TiMoS5 (Pm, no. 6) by DFT-PBE -> mean distance between the titanium site and the 6 closest atoms 2.417 angstrom
TiTa2NbN4 (P2/m, no. 10) by DFT-PBEsol -> mean distance between the titanium site and the 6 closest atoms 2.142 angstrom
Ta4NbTiC4 (C2/m, no. 12) by DFT-PBE -> mean distance between the titanium site and the 6 closest atoms 2.225 angstrom
TiPtS2Se2 (P2/m) by rVV10 -> mean distance between the titanium site and the 6 closest atoms 2.512 angstrom
Ti2Pt2S7Se (Cm) by DFT-PBE -> mean distance between the titanium site and the 6 closest atoms 2.474 angstrom
titanium tetrachloride (P2/c, no. 13) by PBE+D3(BJ) -> mean distance between the titanium site and the 6 closest atoms 2.373 angstrom
TiSSe (P2/m, no. 10) by PBE+D3(BJ) -> mean distance between the titanium site and the 6 closest atoms 2.475 angstrom